DFT (LDA) predicts that PbSn2ZnSe3S in P1 (remark: doubtful: it includes the strain energy of another functional's geometry) has a ΔE_mix vs. Cm PbSn2ZnS4 and Cm PbSn2ZnSe4 of 11.40 meV per atom.